First-principles data

| formula | symmetry | system | method | remark | result | experimental value |
|---|---|---|---|---|---|---|
| orthorhombic tellurium dioxide | No. 43 | - | PBEsol | doubtful: it relaxed to a cell whose proportions differ from the given one's by over 8% | bulk elastic modulus 37 GPa | TeO2 (paratellurite, P41212): bulk modulus 44.4 GPa (powder, isothermal, diamond anvil cell XRD) |
| rhombohedral nickel carbide | - | +1% equibiaxial strain in (10-10) | HSEsol | - | theoretical band-gap energy 0.00 eV | - |
| hexagonal Nb4Cu3 | No. 191 | - | MACE-MPA-0 (machine-learned potential) | - | polycrystalline shear modulus in the Voigt-Reuss-Hill approximation 61.48 GPa; polycrystalline Young's modulus (Hill) 164.5 GPa; elastic stiffness coefficient c11 251.6 GPa; elastic stiffness coefficient c12 136.8 GPa; elastic stiffness coefficient c13 107.1 GPa; elastic stiffness coefficient c33 319.1 GPa | - |
| tetragonal LaCdAsO | No. 129 | - | SevenNet-0 (machine-learned potential) | - | polycrystalline shear modulus in the Voigt-Reuss-Hill approximation 21.37 GPa; polycrystalline Young's modulus (Hill) 57.44 GPa; elastic stiffness coefficient c11 112.8 GPa; elastic stiffness coefficient c12 49.24 GPa; elastic stiffness coefficient c13 43.83 GPa; elastic stiffness coefficient c33 70.13 GPa | - |
| BaCuAlSi2 | I-4m2 | -0.8% uniaxial strain along [001] | N12-SX | - | DOS near E_F (about ±0.2 eV) 0.141 states/eV per atom | - |
| A-type yttrium oxide | No. 164 | - | LDA | - | theoretical direct band gap 4.394 eV | Y2O3 (cubic, Ia-3): band gap 5.6 eV |
| orthorhombic KRb3BrCl3F4 | No. 38 | - | LDA | - | theoretical band-gap energy 2.47 eV | - |
| monoclinic Ba3NF3 | No. 11 | - | PBEsol | - | bulk elastic modulus 47 GPa | - |
| monoclinic V6C3N2 | No. 12 | - | PET-OMAD-S (machine-learned potential) | - | ΔE_f -0.90 eV per atom | - |
| trigonal Ni2CuAl2 | No. 156 | - | MS-PBEl | - | ΔE_f -0.38 eV per atom | - |
| B2Al3As5 | I-4m2 | - | r2SCAN | - | average volume per atom 19.0 Å3/atom | - |
| trigonal Pd4Te7Se | No. 156 | - | r2SCAN | - | average volume per atom 24.5 Å3/atom | - |
| hexagonal magnesium germanium nitride | No. 194 | - | r2SCAN | - | ΔE_f 0.04 eV per atom | - |
| trigonal ZrTaNb2N4 | No. 156 | - | r2SCAN | - | ΔE_f -1.43 eV per atom | - |
| rhombohedral Ga3Al2N2Sb3 | No. 160 | - | SevenNet-l3i5 (machine-learned potential) | without LO-TO splitting | top zone-centre optical mode 533 1/cm | - |
| triclinic Cu2InAlSe3S | No. 1 | - | r2SCAN | - | average volume per atom 22.2 Å3/atom | - |
| Cs2KAlH6 | Fm-3m | - | r2SCAN | - | average volume per atom 17.3 Å3/atom | - |
| orthorhombic TiTaWMo | No. 47 | - | PBEsol | - | lowest zone-center optical phonon frequency (negative if imaginary) 125.3 1/cm; λ_ep 0.776; mean free path of electrons at room temperature 4.191 nm | - |
| cubic Ra2ZnTeO6 | No. 225 | - | LDA | without LO-TO splitting | top zone-centre optical mode 655 1/cm | - |
| rhombohedral Hg3ZnSe4 | No. 160 | +2% equibiaxial strain in (11-20) | r²SCAN+D4 | - | average volume per atom 28.0 Å3/atom | - |
| ScInAl2N4 | R-3m | -3.6% biaxial strain in the (0001) plane | r2SCAN | - | strain component in the direction normal to (0001) 1.285 % | - |
| orthorhombic Na3SbS2Se2 | No. 42 | - | r²SCAN+D3(BJ)-ATM | - | total (electronic + ionic) dielectric constant 11.8 | - |
| Rh5Zn | P4/mmm | +1.6% biaxial strain in the (001) plane | rVV10 | - | DOS near E_F (about ±0.2 eV) 1.452 states/eV per atom; strain-induced change in total energy 6.139 meV atom⁻¹; mean in-plane stress (negative in compression) 4.047 GPa | - |
| rhombohedral MnRu4Ga3 | No. 166 | - | SCAN+rVV10 | not the ground state | DOS near E_F (about ±0.2 eV) 0.670 states/eV per atom; spin polarization P close to the Fermi level 41.41 %; max. atomic spin moment m_s 3.125 μB | - |
| trigonal Sc5YO9 | No. 157 | - | r²SCAN0 | - | theoretical band-gap energy 6.36 eV | - |
| hexagonal scandium monoselenide | No. 194 | - | PBEsol | - | resistivity ρ at 300 K 52.6 uOhm cm | - |
| trigonal Pb4Cu2SeTe5 | No. 156 | - | PET-OMat-S (machine-learned potential) | - | average volume per atom 29.0 Å3/atom | - |
| tetragonal AgGa3As2Se2 | No. 115 | +1.2% equibiaxial strain in (110) | CAM-B3LYP | - | theoretical band-gap energy 3.15 eV | - |
| RbScTe2 | R-3m | - | r2SCAN | - | lowest zone-center optical phonon frequency (negative if imaginary) 67.83 1/cm; average electronic part of the relative permittivity 6.885; static refractive index n(0) averaged over directions 2.624 | - |
| NaSrAs | F-43m | - | LDA | - | theoretical band-gap energy 1.14 eV | - |
| orthorhombic Sc6AlN7 | No. 71 | -0.8% equibiaxial strain in (001) | HSE06 | - | largest N–ligand distance in the first coordination shell 2.257 Å; strain component in the direction normal to (001) 0.351 % | - |
| NbBSe | R-3m | -0.75% uniaxial strain along [1-100] | rVV10 | without LO-TO splitting | top zone-centre optical mode 648 1/cm | - |